TaFe$_3$O$_7$ (C2/m, No. 12) was studied in r²SCAN+U+rVV10, where its formation energy equals -2.01 eV per atom.
Within r²SCAN+rVV10, In$_{23}$C$_{40}$F$_{37}$ (P1, No. 1) is found to have a formation energy of -1.37 eV per atom.
BaGa₂GeTe₅ (Pc, monoclinic) was studied in r²SCAN, where its formation energy equals -0.71 eV per atom.
Within r²SCAN, Zn$_2$Ba$_3$O$_5$ (C2/c, No. 15) is found to have a formation energy of -2.36 eV per atom.
Co$_2$AgO$_4$ (C2/m, No. 12) was studied in r²SCAN+U, where its formation energy equals -0.78 eV per atom.
Within r²SCAN, trigonal Ba<sub>23</sub>Ca<sub>17</sub>O<sub>40</sub> (P3, #143) (NM calculation) is found to have a formation energy of -2.89 eV per atom.
Within r²SCAN+rVV10, Pd2SnS12 (P1) is found to have a formation energy of -0.19 eV per atom.
RuAu$_2$Se$_3$ (Pm, No. 6) was studied in r²SCAN+rVV10, where its formation energy equals -0.24 eV per atom.
GaHf2O4 (Pc) was studied in r²SCAN, where its formation energy equals -3.18 eV per atom.
Within r²SCAN+rVV10, Ru$_2$AuAgSe$_5$ (Pca2$_1$, No. 29) is found to have a formation energy of -0.33 eV per atom.
Within r²SCAN, Ga$_3$YN$_4$ (P3m1, No. 156) is found to have a formation energy of -0.84 eV per atom.
Cd2VSbO6 (P21/c) was studied in r²SCAN+U, where its formation energy equals -1.80 eV per atom.